Crystal & Symmetry & System & Method & Remark & Result \\
\hline
gas-phase reaction Si(CH3)3(N(CH3)2) → Si(CH2)(CH3)(N(CH3)2) + CH4 & - & - & optB88-vdW//PBE0-D3(BJ) & not checked against measurements & reaction enthalpy at 298 K 185.5 kJ/mol \\
interstitial Sn atom in amorphous hydrogenated silicon nitride, a-SiN:H, containing 20 at.% H & - & net charge +1, Fermi energy at midgap, cell average over ground-state sites & r2SCAN+rVV10 on r2SCAN geometries & not checked against measurements; the glass is a bond-switching model; the guest binds to a flaw of the glass in some cells & heat of solution relative to bulk Sn 2.14 eV; E_sol (ref. free Sn atom) -1.24 eV \\
diamond cubic elemental silicon & Fd-3m, cubic & substitutional Br, defect charge +1, carrier-phonon scattering not included & HSE06 (partly with r2SCAN force constants) + T-matrix and Boltzmann transport & the same calculation in r2SCAN missed its lab check on dopants that give free carriers; rough, as it's largely extrapolated to long waves; rough, as its electronic state depends on the k-points & phonon thermal conductivity at 300 K and a defect density of 1 × 10²¹ cm⁻³ 21.1 W/mK \\
fluorine interstitial in low-density a-InGaZnO4 with a density of 5.53 g cm⁻³ & - & EF at the CBM, referenced to ½F2 & hybrid DFT (HSE06) & a learned potential made the glass; not checked against measurements & std. dev. of formation energy over sites, q = -1 0.29 eV \\